Formula; Space group; System; Functional; Remark; Result
pyrrole adsorbed on bare monoclinic ZrO2(-111); -; molecular adsorbate, areal density 0.75 nm⁻²; r²SCAN+rVV10; -; "distortion energy of the surface on adsorption 0.27 eV; E_def(adsorbate) 0.09 eV; ΔE_int of the deformed adsorbate and slab -1.64 eV; adsorption energy contribution from nonlocal vdW correlation -0.43 eV"
Si/Ti-terminated TiSi(210) with one Ti atom 0.4 Å below the surface replaced by Ga; -; lattice constants b < c < a; RPBE on rescaled rev-vdW-DF2 geometries; the same calculation in rev-vdW-DF2 missed its lab check on pure metals; "Ga-on-Ti defect formation energy E_f (chemical potentials: gas-phase GaH3 − 3/2 H2 for Ga, elemental solid for Ti) 0.38 eV; energy of segregation from the corresponding site 5.1 Å deep to this site (negative if favorable) -1.92 eV"
gas-phase ligand exchange TiCpCl3 + AlH3 → TiHCl3 + AlH2Cp; -; -; r²SCAN-D4//ωB97X-D3(BJ); "not checked against measurements; one step's saddle wasn't found in DFT"; enthalpy of the singlet transition state for step 1 of 2 relative to the separated reactants at 298 K 25.3 kJ mol⁻¹
CHC(CF3)O* + O* -> CC(CF3)O* + OH* on Rh (100); -; -; r²SCAN+rVV10//rev-vdW-DF2; the same calculation in rev-vdW-DF2 missed its lab check; activation energy relative to the separately adsorbed reactants 0.94 eV
La–Sc co-doped polar o-phase ZrO2 (Pca2_1) with La on 3.12% and Sc on 3.12% of cation sites, compensated by vacancies on 1.56% of O sites; -; zero stress, one Zr30LaScO63 special quasirandom structure (SQS); r²SCAN+rVV10; -; "mean Born dynamical charge of La 4.27 e; mean Born dynamical charge of Zr 5.35 e; mean Born dynamical charge of Sc 4.06 e; mean Born dynamical charge of O -2.68 e"
hydroxylated monoclinic HfO2(-111), with 2.3 terminal OH, 2.3 bridging OH and 2.3 H2O per nm²; -; "surface Hf atom (bonded to 6 O, and to F of the adsorbate; 1.9 Å below the adsorbate-free surface's top heavy atom; one of 2 alike) beside reacted NF3 (split into FNO (with O from the slab, with no bond to the surface) and 2 × F (on Hf)), coverage 0.76 per nm²"; r²SCAN ΔSCF on r²SCAN+rVV10 geometries; "its lab check passed, but had no case like this; its calibration, in a metal, may not carry over; other products may be lower; less sure for a transition metal in a compound"; Hf 4f7/2 binding energy (referenced to the vacuum level of the adsorbate-free surface, calibrated to one measured line) 20.99 eV
gas-phase oxidative addition Ru(cod)(CO)2 + HCl → RuH(cod)Cl(CO)2; -; cod: 1,5-cyclooctadiene; PBE0-D3(BJ)//ωB97X-D3(BJ); the same calculation in ωB97M-V missed its lab check on transition metals' reaction enthalpies; enthalpy change from reactants to products at 298 K -129.7 kJ mol⁻¹
3C-SiC; F-43m; Sc replacing Si (ScSi), defect charge of -1; PBEsol (partly with r²SCAN force constants) + T-matrix; "not checked against measurements; the defect's scattering is probably a little low; a charged defect's resonance can depend on the cell's size; from a small supercell, whose images affect the defect strongly"; lowest phonon scattering resonance frequency (sharp or broad) from phase-shift analysis 6.0 THz
reaction IrCp(CO)2* → IrCp(CO)* + CO* on Ir(111) precovered with 1.9 (Cp) per nm²; -; surface cell area 1.61 nm²; harmonic transition-state theory on RPBE//rev-vdW-DF2; "the layer has a lower arrangement that the search missed; may be too fast, as any rise to the separated fragments isn't counted"; log10 γ (reaction probability per gas-phase collision with the surface, no blocking by the layer, 300 °C) -4.8
interface-adjacent H interstitial at the coherent In0.5Ga0.5As/InP(001) heterointerface; -; 3.1 Å into In0.5Ga0.5As from interface 1, charge +1 configuration bonded to 1 As, charge -1 configuration bonded to 1 Ga; TASK; "one site in one model; its depth differs with its charge; the same calculation in HSE06 missed its lab check"; U_eff (q = 0) -0.76 eV
bulk BAs (F-43m) in which 1.56% of the arsenic sites are occupied by selenium (impurity density 5.7×10²⁰ cm⁻³); -; periodic neutral impurities, r2SCAN lattice of the undoped host, spin-orbit coupling neglected; HSE06 on r²SCAN geometries; not checked against measurements; "E_F relative to the CB edge (undoped host, rigid bands, equal number of added electrons) 0.205 eV; Fermi-level DOS of the undoped crystal in the rigid-band approximation (RBA) at the same electron density n 4.5e+21 per eV per cm³"
isolated Ta adatom at the A step of stepped Os(0001) (square microfacet); -; -; r²SCAN+rVV10; this method missed its lab check on metal adatoms; energy change on adsorbing a free atom at the step's foot (negative if bound) -9.577 eV